First-principles data

With DFT (r2SCAN), we obtain for MoNi2Rh6 (C2/m) a Mo magnetic moment of -0.11 μ_B and a Ni magnetic moment of 0.43 μ_B.

With r²SCAN+rVV10, we obtain for hexagonal CaLaAu₂Sb₂ (P6₃/mmc) a bulk modulus of 67 GPa.

Calculations on trigonal CaMg(SO₄)₂ (P3̄m1) with DFT (r2SCAN) yield an energy above the convex hull of 35 meV/atom, a crystal binding energy relative to isolated atoms of 4.92 eV per atom and a volumetric mass density of 2.87 g/cm³.

With r²SCAN+rVV10, we obtain for CsLa3CCl6 (C2/m) a theoretical direct gap E_g^dir of 0.51 eV.

With DFT (r2SCAN), we obtain for tetragonal Y₄ZrCo₅ (P4/mmm) a principal EFG component V_zz at the Zr site of 7.33 ×10²¹ V/m², a Zr-site field-gradient asymmetry parameter of 0.00, a magnitude of C_Q(Zr) of 31.2 MHz and a Zr NQR frequency ν_NQR (highest line) of 9.36 MHz.

With DFT (r2SCAN), we obtain for hexagonal Yb₅Si₃ (P6₃/mcm) a product of resistivity and electron mean free path along the least favourable axis of 72.1 ×10⁻¹⁶ Ω m² and a spin polarization of the current of 51 %.

With r²SCAN+U, we obtain for rhombohedral RbLi₂CeBr₆ (R3̄) a Br-site field-gradient asymmetry parameter of 0.50, a magnitude of C_Q(Br) of 25.4 MHz and a Br NQR frequency ν_NQR (highest line) of 13.2 MHz.

With r²SCAN+rVV10, we obtain for monoclinic AsTe (C2) a NN As–As separation of 2.48 angstrom and a shortest As–Te bond length of 2.63 angstrom.

Calculations on monoclinic Na₂Sc₂PaSe₆ (C2/m) with r²SCAN+rVV10 shifted to the HSE06 gap yield a theoretical offset of the absorption onset above the band gap of 0.04 eV, a direct-transition absorption onset at α = 10 × 10⁴ cm⁻¹ of 3.98 eV, a direct contribution to the absorption coefficient at 589 nm of 8.2 per μm and a photovoltaic efficiency limit of a 0.5 μm film from direct optical transitions of 23.3 %.

Calculations on rhombohedral Ba₂PI (R3̄m) with r²SCAN+rVV10 yield an energy spacing of the two uppermost valence bands of 0.00 eV.

Calculations on orthorhombic Y₄Pt₃Si (Pmm2) with DFT (r2SCAN) yield a reflectivity at 450 nm of 47 %, a reflectivity at 550 nm of 48 %, a reflectivity at 633 nm of 50 % and a reflectivity at 650 nm of 50 %.

With r²SCAN+rVV10, we obtain for monoclinic C₆H₄Ag₂N₄ (P2₁/c) an energy above the convex hull of 310 meV/atom, a crystal binding energy relative to isolated atoms of 4.90 eV per atom and a volumetric mass density of 3.33 g/cm³.

Calculations on rhombohedral Au₂Bi₂Sb (R3̄m) with r²SCAN+rVV10 yield an energy width ΔE of the hyperbolic window of 0.00 eV and an average interband ε₂ between 800 and 2500 nm of 67.

Calculations on orthorhombic Sc₃IrGe₂ (Pnma) with DFT (r2SCAN) yield a N(E_F) with SOC of 0.37 per eV per atom.

Calculations on orthorhombic BaLaCuTeS₂ (Cmcm) with r²SCAN+rVV10 yield a shortest Cu–S bond length of 2.33 angstrom, a shortest Cu–Te bond length of 2.66 angstrom, a shortest La–S bond length of 2.89 angstrom and a shortest Ba–S bond length of 3.19 angstrom.

With DFT (r2SCAN), we obtain for monoclinic Na₄Sn₃F₁₀ (C2/c) a bandgap pressure coefficient α_P of -115 meV/GPa, a theoretical band-gap deformation potential dE_g/d ln V of 2.55 eV, a theoretical direct-gap volume deformation potential a_V of 1.45 eV and a B of 22.1 GPa.

Calculations on Ni9CuSn2 (P4/mmm) with DFT (r2SCAN) yield a mean net atomic charge of Ni from Bader analysis of -0.13 e, a mean net atomic charge of Cu from Bader analysis of 0.03 e and a mean net atomic charge of Sn from Bader analysis of 0.57 e.

Calculations on monoclinic Na₂USb₂S₆ (C2/m) with r²SCAN+rVV10 yield a CBM effective mass of 23.00 m₀.

With r²SCAN+U, we obtain for orthorhombic Sr₄MnRuO₈ (Cmmm) a hole effective mass along the a axis of 0.34 m₀ and a c-axis hole effective mass of 0.34 m₀.

With DFT (r2SCAN), we obtain for orthorhombic Zr₃Pd₂Zn₄ (Cccm) a formation energy of -0.48 eV per atom.

With DFT (r2SCAN), we obtain for tetragonal Ca₂MgCu₄Si₃ (P4̄m2) an energy width ΔE of the hyperbolic window of 0.00 eV and an average interband ε₂ between 800 and 2500 nm of 27.

With r²SCAN+rVV10, we obtain for tetragonal SrNiC (P4/nmm) an unscreened Drude plasma energy of 3.73 eV, a minimum unscreened plasma energy over polarizations of 1.35 eV, a position of the lowest plasmon resonance of 8.18 eV, a −ε_1/ε_2 at 633 nm of 0.80, a solar absorptance of an opaque sample of 45 % and a fraction of daylight transmitted by a 10-nm-thick film of 50 %.

With r²SCAN+rVV10, we obtain for Y9C4OI8 (Pmmn) an energy width ΔE of the hyperbolic window of 0.30 eV and an average interband ε₂ between 800 and 2500 nm of 1.5.

With DFT (r2SCAN), we obtain for tetragonal Sr₂Ni₄InAs₃ (P4̄m2) a magnitude of C_Q(In) of 262 MHz and an In NQR frequency ν_NQR (highest line) of 43.7 MHz.